[HSE06 ΔSCF on r2SCAN+rVV10 geometries] clean m-ZrO₂(-111), surface Zr atom (bonded to 6 O and H, and to C of the adsorbate; 1.5 Å below the adsorbate-free surface's top heavy atom) beside intact adsorbed Hf(NEtMe)4, at a coverage of 0.75/nm² (remark: its lab check passed, but had no case like this; less sure, as electrons probably drifted into a level that the hole pulls down; less sure for a transition metal in a compound): Zr 3d5/2 BE shift from the substrate signal = -0.04 eV